Q: What does SOGGA give for Cl1 F3 Sn2 in Cmcm, no. 63?
A: The mean electronic relative permittivity is 3.901 and the long-wavelength refractive index (mean over directions) is 1.975.

Task: estimate the r²SCAN result for Na2AlGaSe4 in I-4.
Answer: mean electronic relative permittivity 4.646, long-wavelength refractive index (mean over directions) 2.155 and birefringence (extraordinary less ordinary index) 0.007

Task: estimate the PBEsol result for F6 K1 Ta1 in R-3m, no. 166.
Answer: mean electronic relative permittivity 2.122, long-wavelength refractive index (mean over directions) 1.457 and birefringence (extraordinary less ordinary index) 0.014

Q: What does r2SCAN+D4 give for Al2 Ca3 Te6 in R3, no. 146 (remark: doubtful)?
A: The mean electronic relative permittivity is 5.952 and the long-wavelength refractive index (mean over directions) is 2.440.

Task: estimate the PBEsol result for Ga2 Pb1 Te4 in Cccm, no. 66 (remark: doubtful).
Answer: mean electronic relative permittivity 16.03 and long-wavelength refractive index (mean over directions) 4.004

Q: What does PBEsol give for Ca3 S8 Sn1 Sr3 in R-3m, no. 166 (remark: doubtful)?
A: The mean electronic relative permittivity is 5.104 and the long-wavelength refractive index (mean over directions) is 2.259.

Q: What does r²SCAN give for Br1 I1 Sr1 in Pnma, no. 62?
A: The mean electronic relative permittivity is 3.861 and the long-wavelength refractive index (mean over directions) is 1.965.

Q: What does r²SCAN give for Ca1 F1 H1 O1 in R3m, no. 160?
A: The mean electronic relative permittivity is 2.174, the long-wavelength refractive index (mean over directions) is 1.474 and the birefringence (extraordinary less ordinary index) is -0.055.

Q: What does EV93 give for Nb2MoO8 in P1?
A: The mean electronic relative permittivity is 5.124 and the long-wavelength refractive index (mean over directions) is 2.264.

Q: What does LDA give for Pb2BO3Br in P321?
A: The mean electronic relative permittivity is 4.644, the long-wavelength refractive index (mean over directions) is 2.155 and the birefringence (extraordinary less ordinary index) is -0.012.

Q: What does r²SCAN give for BaSnO3 in R-3c (on the lattice of PbSnO3)?
A: The mean electronic relative permittivity is 4.214 and the long-wavelength refractive index (mean over directions) is 2.053.
As measured, unstrained BaSnO3 (cubic perovskite, Pm-3m) has an electronic permittivity of 3.3 (single crystal) and a refractive index of 1.94 (single crystal, at 1000 nm).

Task: estimate the PBEsol result for KAuS2 in Pmmm (remark: doubtful).
Answer: mean electronic relative permittivity 6.313, mean lattice thermal conductivity at 300 K 2.367 W/(m K), mean lattice thermal conductivity at 300 K with a single isotope of each element 2.389 W/(m K) and long-wavelength refractive index (mean over directions) 2.513

Q: What does PBEsol give for orthorhombic AgAlO2 (sheared by +1.2% between the [001] and [010] axes) (remark: doubtful)?
A: The mean electronic relative permittivity is 4.507 and the long-wavelength refractive index (mean over directions) is 2.123.

Q: What does PBEsol give for Al2 Ga1 In2 N5 in I-4m2, no. 119 (remark: doubtful)?
A: The mean electronic relative permittivity is 6.653 and the long-wavelength refractive index (mean over directions) is 2.579.

Task: estimate the AM05 result for Bi1 Br6 Li2 Na1 in R-3, no. 148.
Answer: mean electronic relative permittivity 3.734, long-wavelength refractive index (mean over directions) 1.933 and birefringence (extraordinary less ordinary index) -0.200

Q: What does LDA give for K1 La1 O2 in P63/mmc, no. 194?
A: The mean electronic relative permittivity is 3.744, the long-wavelength refractive index (mean over directions) is 1.935 and the birefringence (extraordinary less ordinary index) is -0.208.

Q: What does PBEsol give for YInGa2N4 in P3m1 (remark: doubtful)?
A: The mean electronic relative permittivity is 7.276, the mean lattice thermal conductivity at 300 K is 28.76 W/(m K), the lattice thermal conductivity across the c axis at 300 K is 35.51 W/(m K), the lattice thermal conductivity along the c axis at 300 K is 15.26 W/(m K), the mean lattice thermal conductivity at 300 K with a single isotope of each element is 29.44 W/(m K) and the long-wavelength refractive index (mean over directions) is 2.697.

Task: estimate the PBEsol result for ilmenite CdSnO3 (+2.4% biaxial (10-10) strain at constant perpendicular cell length) (remark: doubtful).
Answer: mean electronic relative permittivity 5.235 and long-wavelength refractive index (mean over directions) 2.288

Task: estimate the PBEsol result for C2 Si1 Ti1 in P3m1, no. 156 (remark: doubtful).
Answer: mean electronic relative permittivity 14.06 and long-wavelength refractive index (mean over directions) 3.750

Q: What does r²SCAN give for Bi1 Ge1 Mg2 P3 Si1 in P1, no. 1 (remark: doubtful)?
A: The mean electronic relative permittivity is 10.20 and the long-wavelength refractive index (mean over directions) is 3.194.

Q: What does r2SCAN+D3(BJ)-ATM give for cotunnite-type CaCl2 in Pnma?
A: The mean electronic relative permittivity is 3.170 and the long-wavelength refractive index (mean over directions) is 1.780.
Experiment gives CaCl2 (phase not stated) a refractive index of 1.52 (orthorhombic).

Q: What does AM05 give for Al3 As3 In1 P1 in Pmm2, no. 25 (-3% [010] uniaxial strain) (remark: doubtful)?
A: The mean electronic relative permittivity is 10.08 and the long-wavelength refractive index (mean over directions) is 3.175.

Q: What does r2SCAN+D3(BJ)-ATM give for Br3 Cl2 Nb1 Rb2 Se1 in Fmm2, no. 42?
A: The mean electronic relative permittivity is 3.625 and the long-wavelength refractive index (mean over directions) is 1.904.

Task: estimate the r2SCAN+D3(BJ) result for Na1 Sb1 Te2 in C2/m, no. 12 (remark: doubtful).
Answer: mean electronic relative permittivity 13.97 and long-wavelength refractive index (mean over directions) 3.738